Simulation summary

W monomer on a pseudomorphic Pd monolayer supported on W(110)
functional: r²SCAN+rVV10
remark: this method missed its lab check on metal adatoms; the added element's arrangement is assumed
adsorption energy from the free atom (negative if bound): -3.929 eV

Ru adatom on single-layer 1T-HfS<sub>2</sub>
functional: HSE06+D3(BJ)//r²SCAN+rVV10
remark: the same calculation in r2SCAN+rVV10 missed its lab check on metal adatoms
adsorption energy from the free atom (negative if bound): -4.254 eV

a single Nb adatom on graphene
functional: r²SCAN+rVV10
remark: this method missed its lab check on metal adatoms; functionals disagree on its spin
adsorption energy from the free atom (negative if bound): -1.301 eV

a single Au adatom on bare α-Al2O3(0001)
functional: r²SCAN+rVV10
remark: this method missed its lab check on metal adatoms
adsorption energy from the free atom (negative if bound): -1.225 eV

single adatom of Cu on Mo(110) with one quarter of its top-layer sites taken by Pb
functional: RPBE
remark: the same calculation in r2SCAN+rVV10 missed its lab check on metal adatoms; the added element's arrangement is assumed
adsorption energy from the free atom (negative if bound): -2.632 eV

isolated Si adatom on Al(111)
functional: DFT-PBEsol
remark: not checked against measurements
adsorption energy from the free atom (negative if bound): -4.351 eV

a single Cu adatom on one layer of pseudomorphic Mo on Ta(110)
functional: RPBE
remark: the same calculation in r2SCAN+rVV10 missed its lab check on metal adatoms; the added element's arrangement is assumed
adsorption energy from the free atom (negative if bound): -2.801 eV

isolated Co adatom on a pseudomorphic Ag monolayer on Ru(0001)
functional: RPBE
remark: the same calculation in r2SCAN+rVV10 missed its lab check on metal adatoms; the added element's arrangement is assumed
adsorption energy from the free atom (negative if bound): -1.949 eV

single Rh adatom on Rh(111) with a 3:1 Rh:Sb mixed surface layer
functional: DFT-PBEsol
remark: the same calculation in r2SCAN+rVV10 missed its lab check on metal adatoms; the added element's arrangement is assumed
adsorption energy from the free atom (negative if bound): -4.582 eV

single adatom of Mo on Cu(111) with one quarter of its top-layer sites taken by Bi
functional: DFT-PBEsol
remark: the same calculation in r2SCAN+rVV10 missed its lab check on metal adatoms; the adatom is metastable, as it's lower once it enters or rearranges the surface; functionals disagree on its spin; the added element's arrangement is assumed
adsorption energy from the free atom (negative if bound): -3.292 eV

isolated Nb adatom on Co(0001)
functional: RPBE
remark: the same calculation in r2SCAN+rVV10 missed its lab check on metal adatoms
adsorption energy from the free atom (negative if bound): -5.243 eV

a single Mo adatom on Ir(111) under 1.5% of biaxial compression
functional: DFT-PBEsol
remark: the same calculation in r2SCAN+rVV10 missed its lab check on metal adatoms
adsorption energy from the free atom (negative if bound): -5.617 eV

single adatom of Ru on a one-layer-thick WSe<sub>2</sub> sheet
functional: rev-vdW-DF2
remark: the same calculation in r2SCAN+rVV10 missed its lab check on metal adatoms
adsorption energy from the free atom (negative if bound): -2.518 eV

lone Ni adatom on the bare (001) facet of tetragonal W<sub>2</sub>N (isotypic with β-Mo<sub>2</sub>N)
functional: r²SCAN+rVV10
remark: this method missed its lab check on metal adatoms; the adatom is metastable, as it's lower once it enters or rearranges the surface; the slab's magnetism may be an artefact; the surface is metastable, as it has a lower form
adsorption energy from the free atom (negative if bound): -4.498 eV

isolated Al adatom on Ag(111)
functional: r²SCAN+rVV10
remark: this method missed its lab check on metal adatoms
adsorption energy from the free atom (negative if bound): -2.641 eV

single adatom of Os on a one-layer-thick MoS<sub>2</sub> sheet
functional: HSE06+D3(BJ)//r²SCAN+rVV10
remark: the same calculation in r2SCAN+rVV10 missed its lab check on metal adatoms
adsorption energy from the free atom (negative if bound): -2.810 eV

a single Co adatom on bare NiSi(010), in the setting Pnma, whose b is the shortest axis
functional: RPBE
remark: the same calculation in r2SCAN+rVV10 missed its lab check on metal adatoms; functionals disagree on its spin; the thin slab distorts; the surface is metastable, as it has a lower form
adsorption energy from the free atom (negative if bound): -4.625 eV

single Nb adatom on clean TiN(100)
functional: RPBE
remark: the same calculation in r2SCAN+rVV10 missed its lab check on metal adatoms; the program warned about an electronic state
adsorption energy from the free atom (negative if bound): -2.831 eV

a single Co adatom on Ni(111)
functional: RPBE
remark: the same calculation in r2SCAN+rVV10 missed its lab check on metal adatoms
adsorption energy from the free atom (negative if bound): -3.103 eV

a single Al adatom on bare GaN(10-10)
functional: r²SCAN+rVV10
remark: this method missed its lab check on metal adatoms
adsorption energy from the free atom (negative if bound): -3.089 eV